Calculations on a nearest-neighbor La$_\text{Al}$–V$_\text{O}$ pair in α-aluminium oxide (in its lowest form at each charge) with HSE06 (remark: not checked against measurements) yield a relaxation volume of the defect with charge 0 of 14.3 Å^3, a slope of the defect formation energy versus biaxial strain in the (001) plane (tensile positive) for charge state 0 of -487 meV/%, a strain derivative of the defect formation energy for uniaxial stress along [100] (tensile strain positive), charge state 0, minimum over defect orientations of -175 meV/% and a dE_f/dε for uniaxial stress ∥ [100] (ε > 0 in tension, q = 0, max. over orientations) of -166 meV/%. Calculations on a Pd$_\text{i}$ center in 3C-silicon carbide (in the lowest form on its migration path) with r²SCAN (remark: not checked against measurements) yield a relaxation volume in charge state +1 with the Fermi level at the valence band maximum of 19.1 Å^3 and a V$_{rel}$ (q = +1, E$_F$ = CBM) of 18.6 Å^3. Calculations on a nearest-neighbor Ti$_\text{Hf}$–Y$_\text{Hf}$ pair in monoclinic hafnium dioxide (in its lowest form at each charge) with r²SCAN (remark: the pair may not be bound; not checked against measurements) yield a relaxation volume in charge state -3 with the Fermi level at the valence band maximum of 13.1 Å^3 and a V$_{rel}$ (q = -3, E$_F$ = CBM) of 10.5 Å^3. Calculations on a nearest-neighbor Mn$_\text{Ga}$–S$_\text{N}$ pair in gallium(III) nitride (in its lowest form at each charge) with HSE06 (remark: the pair may not be bound; not checked against measurements) yield a relaxation volume in charge state +2 with the Fermi level at the valence band maximum of 12.3 Å^3, a V$_{rel}$ (q = +2, E$_F$ = CBM) of 24.5 Å^3, a dΔE_f/dε for (001) in-plane biaxial strain (positive in tension), q = +2, ε$_F$ = 0 at the VBM of -322 meV/%, a rate of change of the formation energy with uniaxial-stress tensile strain along [100], q = +2, Fermi energy at the valence band edge, lowest value over orientations of -131 meV/% and a strain coefficient of the formation energy (tension positive) for uniaxial loading along [100] with free lateral relaxation, most positive over orientations, charge +2, Fermi level at E$_V$ of -66 meV/%.